DFT results

- AuPb₃ (space group I4̄2m), (1 1 0) face: r2SCAN+rVV10 WF 3.9 eV
- Nb₅GaC₂ (space group Immm), (0 1 0) face: r2SCAN meta-GGA WF 3.5 eV
- TiTe₅ (space group Cmcm), (0 4 1) face: r2SCAN+rVV10 WF 4.7 eV
- Hf₅Te₄ (space group I4/m), (1 1 0) face: r2SCAN meta-GGA WF 3.5 eV